DFT results

formula & theory & remark & hole barrier [eV] \\
\hline
crystalline Nb3W deposited on ZrO2, interfacial oxygen 2 nm⁻² & r2SCAN with HSE06 band edges & a learned potential made the glass; doubtful & 4.045 \\
crystalline W3V deposited on Al2O3, interfacial oxygen 2 nm⁻² & r2SCAN with HSE06 band edges & a learned potential made the glass; doubtful & 4.042 \\